Simulation summary

Within PBEsol, SnAg6SO8 (space group I41/amd) (+2% biaxial (110) strain at constant perpendicular cell length) is found to have a strain energy Es of 4.641 meV atom⁻¹ and an average in-plane stress (tensile positive) of 2.886 GPa.
CTe2 (space group Pbcn) was studied in LDA, where its volume equals 30.8 Å³/atom.